tetragonal MnFePt6 (P4/mmm, tetragonal)
functional: LAK
DOS within ~0.2 eV of EF: 0.448 states/eV per atom
spin polarization ratio near the Fermi energy: 10.44 %
maximum site-projected spin moment: 4.044 μ_B

tetragonal CuScS2 (I-42d, tetragonal)
functional: LDA
electron effective mass: 1.01 m_e

tetragonal TiCo2Ni (P4/mmm, tetragonal), -1.6% isotropic strain within the (100) plane
functional: LDA
magnetic moment per atom: 0.27 μ_B/atom

rhombohedral ordered Al0.5In0.5N (R3m, rhombohedral), -1% isotropic strain within the (0001) plane
functional: PBE
theoretical minimum direct band gap: 0.848 eV
measured: Al0.5In0.5N (alloy, wurtzite, P63mc): optical gap 2.56 eV (film, sputtered on sapphire, degenerate n-type 10^20-10^21 cm-3, Burstein-Moss shifted)